First-principles data

amorphous In-Ga-Zn oxide (In:Ga:Zn = 1:3:2), In atom (bonded to 5 O; 2.56 Å from the defect) at interstitial H (charge +1; as a hydroxyl; nearest metals Ga at 2.5 Å, In at 2.6 Å, Zn at 2.7 Å, Ga at 2.9 Å and Ga at 3.3 Å); r2SCAN (remark: not checked against measurements; a learned potential made the glass; without the cell's charged background, about 0.2 eV higher per unit of positive charge; with the core hole its sign may differ); initial-state contribution to the In 1s binding energy shift from the average over In atoms in the defect-free film 0.03 eV; initial-state In 1s core-level shift (CLS) from the same atom's binding energy in the pristine structure 0.42 eV